Calculations on tetragonal AgLiCs2Br3Cl (#99) with N12 (remark: doubtful: it includes the strain energy of another functional's geometry) yield an alloy formation enthalpy from the P4mm parent compounds Cs2LiAgBr4 and Cs2LiAgCl4 of -2.541 meV atom⁻¹.

Calculations on the orthorhombic W2Nb (100) surface (#65) (t_film = 8.0 Å) with HSE06 yield an average DOS within approximately ±0.2 eV of the Fermi level of 0.646 states/eV per atom.

Calculations on the orthorhombic Al6NiFe5 (010) surface (#65) (t_film = 18.1 Å) with PBEsol yield a work function of 4.72 eV.

Calculations on Zn4Si3GeO12 (Cm) with PBEsol (remark: doubtful) yield a direction-averaged hole mass mh (harmonic mean) of 3.766 mₑ.

Calculations on the orthorhombic NiCo4 (010) surface (#71) (t_film = 3.5 Å) with HSE06 (remark: doubtful: it includes the strain energy of another functional's geometry) yield a surface energy γ of 1.83 J/m².

With HISS+SOC, we obtain for a thin (100)-oriented layer of NiNbAs (slab thickness of about 9 Å) an average DOS within approximately ±0.2 eV of the Fermi level of 0.396 states/eV per atom.

With HSE06, we obtain for the tetragonal Co3Fe (100) surface (#139) (t_film = 7.0 Å) a net magnetization of 2.16 μB per atom.

Calculations on the orthorhombic Ga5NiPdSr (010) surface (#44) (t_film = 14.2 Å) with LDA yield an average DOS within approximately ±0.2 eV of the Fermi level of 0.420 states/eV per atom.

Calculations on the triclinic CuMn2As2O8 (001) surface (#2) (t_film = 18.5 Å) with PBEsol yield a net magnetization of 0.69 μB per atom.

Calculations on rhombohedral NiFeBaP2O8 (#146) with PBEsol yield an average DOS within approximately ±0.4 eV of the Fermi level of 0.458 states/eV per atom, a spin polarization near the Fermi level of -100 %, a largest on-site spin moment of 3.532 μ_B and an alloy formation enthalpy from the R-3 parent compounds BaFe2P2O8 and BaNi2P2O8 of 14.04 meV atom⁻¹.

With r2SCAN, we obtain for a neutral Zn vacancy in MgCdZnSe3 (Cm) (36-atom cell) a mean outward relaxation of the nearest neighbours around the defect of -0.014 angstrom and a largest displacement of a host atom of 0.136 angstrom.

Calculations on rhombohedral B4P2AsSb (#160) with r2SCAN yield a direction-averaged hole mass mh (harmonic mean) of 0.285 mₑ.

With r2SCAN, we obtain for monoclinic Ni5Ag4 (#12) an average DOS within approximately ±0.4 eV of the Fermi level of 0.868 states/eV per atom, a spin polarization near the Fermi level of -62.54 % and a largest on-site spin moment of 0.680 μ_B.

With B3LYP, we obtain for a neutral P_Ru center in filled skutterudite Ru4CeP12 (periodic cell with 34 atoms) (remark: doubtful: the moment doesn't fit the electron count, so bands are partly filled on this k-mesh) a calculated largest eigenvalue gap in the neighborhood of the Fermi level of 0.368 eV, a calculated energy gap between occupied and unoccupied states of 0.000 eV, a total magnetization of the cell of 1.5 μ_B and a largest on-site spin moment of 0.958 μ_B. In experiments on undoped Ru4CeP12 (filled skutterudite, Im-3), the band gap is 0.08 eV (NMR).

Calculations on orthorhombic GaInSb2 (#26) with LDA (remark: doubtful: it includes the strain energy of another functional's geometry) yield an E_form of -0.08 eV atom⁻¹.

Calculations on Rb2ScAgF6 (R-3) with r2SCAN (remark: doubtful: the cell is unstable against strain in DFT) yield an elastic tensor component C11 of 42.02 GPa, an elastic tensor component C12 of 77.54 GPa, an elastic tensor component C13 of 41.91 GPa, an elastic tensor component C33 of 56.65 GPa and an elastic tensor component C44 of 4.50 GPa.